Formula & Space group & System & Theory & Remark & Result & experimental value \\
\hline
wurtzite cadmium sulfide (10-10) surface & - & 18.2 Å thick & PBE0@PBE & - & theoretical energy gap 2.8 eV & bulk CdS (hexagonal, P63mc): band gap 2.42 eV \\
FeNi2 (110) surface & No. 47 & 6.0 Å thick & PBEsol & - & mean NN distance 2.428 Å; height difference between the highest and lowest nuclei in the film 4.006 Å; closest atom–atom distance 2.419 Å & - \\
Al5InGa2P6As2 & No. 1 & - & r2SCAN+rVV10 & doubtful: it includes the strain energy of another functional's geometry & mixing enthalpy with respect to Cm In3GaP3As and Cm Al3GaP3As 5.908 meV atom⁻¹ & - \\
CdHgSTe & No. 160 & - & PBEsol & - & heat of formation -0.3 eV/atom & - \\